DFT results

amorphous InGaZnO4, O atom (bonded to 2 In and 1 Ga; to 3 In and 1 Ga without the defect; 3.25 Å from the defect) at interstitial H (charge +1; as a hydroxyl; nearest metals In at 2.6 Å, In at 2.7 Å, Ga at 3.0 Å, Ga at 3.0 Å and Zn at 3.4 Å) / HSE06 on r2SCAN geometries (remark: such values missed their lab check; a learned potential made the glass) / ¹⁷O quadrupolar coupling constant C_Q 5.02 MHz
densified SiO2 glass, one N2 molecule / r2SCAN+rVV10 (remark: not checked against measurements; the glass is a bond-switching model) / median over 5 cells of the minimum solution energy (relative to the free gas, negative if bound) -0.02 eV / dissolution energy at the most favorable site including zero-point energy (referenced to the free gas, negative for binding, median across 5 cells) 0.03 eV